First-principles data

| formula | space group | method | result |
|---|---|---|---|
| Sc6Au5Ga | Cmmm | DFT-r2SCAN | Sc–Au nearest-neighbor distance 2.80 Å; Sc–Ga nearest-neighbor distance 2.93 Å |
| YRu2BC | Cmcm | DFT-r2SCAN | Ru–C nearest-neighbor distance 1.88 Å; Ru–B nearest-neighbor distance 2.27 Å; Y–C nearest-neighbor distance 2.55 Å |